Computed values

According to r2SCAN, a (010) slab of Hf2N (space group Pnnm) (13.6 Å thick film) has a work function of 3.7 eV. At the PBEsol level, a (100)-oriented slab of Pd8SbTe2 (about 7 Å thick, orientation given in the ordered crystal's axes, with selenium in place of the outermost tellurium) shows a work function of 4.7 eV.